* Ba2SiSSe3 (space group P21/m): SevenNet-l3i5 (machine-learned potential) shear modulus (Hill average) 6.54 GPa, Young's modulus (Hill average) 17.43 GPa, Poisson's ratio (Hill average) 0.333
* Cu4Al4TeSe3S4 (space group P1): DFT (r2SCAN) energy of formation -0.81 eV per atom
* ZnMoZrHf (space group P4mm, no. 99), (110) surface, 4.8 Å film: hybrid DFT (HSE06) (remark: doubtful: it includes the strain energy of another functional's geometry) surface energy 1.93 J/m²
* SnSi5C6 (space group Pmm2, no. 25): HSEsol calculated widest gap near the Fermi level 1.593 eV, calculated gap between filled and empty levels 1.593 eV
* Bi3Pt2Te (space group P-3, no. 147), P replacing Te, 1 in 6: DFT (PBEsol) substitution energy 0.50 eV
* Ag3Ni2La (space group P6/mmm, no. 191), Mn replacing Ni, 1 in 12: DFT (r2SCAN) substitution energy 0.01 eV
* Zn3HgCdSe5 (space group Cm, no. 8): r2SCAN50 median energy of the optical transitions 8.559 eV
* Ir2SrSi2 (space group I4/mmm, no. 139), (100) surface, 16.4 Å film: BLYP density of states within about 0.2 eV of the Fermi level 0.450 states/eV per atom
* InSc2S, thin film exposing the (11-20) face, about 9 Å thick (on the ordered crystal's own axes), with Te for the outermost S: HSEsol calculated band gap 0.00 eV
* NbCuSn (space group Pnma), (010) surface, 3.9 Å film: DFT (r2SCAN) surface energy 1.47 J/m²
* Sn2Ge5 (space group P-1, no. 2): v2-sregTM density of states within about 0.4 eV of the Fermi level 0.067 states/eV per atom
* Al2Ta3C (space group P4132, no. 213), Si replacing C, 1 in 4: SCAN+rVV10 substitution energy 2.63 eV